First-principles data

formula & space group & case & method & remark & result \\
\hline
wurtzite GaN & P63mc & Ca on Ga's site next to a vacancy of Ga, net spin 1 μB at charge +1 and 0 μB at charge 0 & HISS & the same atoms are lower as another defect & offset ΔQ of the potential energy curve minima for charge states +1 and 0 2.10 amu^½ Å; ΔR$_{max}$ between charge states +1 and 0 0.15 Å \\
alpha-alumina & R-3c, rhombohedral & Ni interstitial, spin state with total moment 1 μB for defect charge +3 and 2 μB for defect charge +2 & DD-r2SCAN & - & offset ΔQ of the potential energy curve minima for charge states +3 and +2 1.45 amu^½ Å; ΔR$_{max}$ between charge states +3 and +2 0.13 Å \\
β-gallium oxide & C2/m, monoclinic & complex of a Ca substitutional on Ga and the O vacancy, CN(O site) = 3 Ga at 1.91 Å on average, CN(Ga site) = 6 O at 2.00 Å on average, total moment 1 μ_B in the 0 charge state and 0 μ_B in the -1 charge state, using the metastable structure of the -1 charge state & DD-r2SCAN & one charge is never the lowest (negative U) & offset ΔQ of the potential energy curve minima for charge states 0 and -1 4.20 amu^½ Å; ΔR$_{max}$ between charge states 0 and -1 0.34 Å \\
zinc-blende silicon carbide & - & O substitutional on C, spin state with total moment 0 μB for defect charge +2 and 1 μB for defect charge +1 & DD-r2SCAN & - & offset ΔQ of the potential energy curve minima for charge states +2 and +1 0.22 amu^½ Å; ΔR$_{max}$ between charge states +2 and +1 0.01 Å \\
wurtzite AlN & P63mc & interstitial O, net spin 1 μB at charge -1 and 0 μB at charge -2, in a metastable form at charge -2 & DD-r2SCAN & one charge is never the lowest (negative U) & offset ΔQ of the potential energy curve minima for charge states -1 and -2 3.53 amu^½ Å; ΔR$_{max}$ between charge states -1 and -2 0.66 Å \\
silicon (Si) & - & complex of a substitutional As dopant and the N interstitial, spin state with total moment 1 μB for defect charge +1 and 0 μB for defect charge 0 & HISS & one charge is never the lowest (negative U) & offset ΔQ of the potential energy curve minima for charge states +1 and 0 2.58 amu^½ Å; ΔR$_{max}$ between charge states +1 and 0 0.19 Å \\
monoclinic hafnium oxide & P2$_{1}$/c, monoclinic & complex of an Al substitutional on Hf and an Al substitutional on Hf, μ$_{tot}$(q = -1) = 1 μB, μ$_{tot}$(q = -2) = 0 μB, q = -1 in a metastable atomic configuration & HISS & one charge is never the lowest (negative U) & offset ΔQ of the potential energy curve minima for charge states -1 and -2 3.00 amu^½ Å; ΔR$_{max}$ between charge states -1 and -2 0.18 Å \\
rutile titanium dioxide & P4$_{2}$/mnm, tetragonal & Ti vacancy, μ$_{tot}$(q = -2) = 0 μB, μ$_{tot}$(q = -3) = 1 μB, q = -3 in a metastable atomic configuration & DD-r2SCAN & one charge is never the lowest (negative U); depends on the cell's size & offset ΔQ of the potential energy curve minima for charge states -2 and -3 1.33 amu^½ Å; ΔR$_{max}$ between charge states -2 and -3 0.09 Å \\
gallium arsenide (GaAs) & - & Au substitutional on Ga, spin state with total moment 1 μB for defect charge -1 and 0 μB for defect charge -2 & DD-r2SCAN & - & offset ΔQ of the potential energy curve minima for charge states -1 and -2 2.33 amu^½ Å; ΔR$_{max}$ between charge states -1 and -2 0.08 Å \\
monoclinic IGZO (InGaZnO$_{4}$) & P2/m, monoclinic & complex of a N substitutional on O and a Si substitutional on Ga, cations ordered, O site, first shell of 2 Ga + 2 Zn with mean distance 2.03 Å, m$_{tot}$ = 0 μB at q = +2 and 1 μB at q = +1, metastable (not lowest-energy) state at q = +2 & HISS & - & offset ΔQ of the potential energy curve minima for charge states +2 and +1 6.27 amu^½ Å; ΔR$_{max}$ between charge states +2 and +1 0.71 Å \\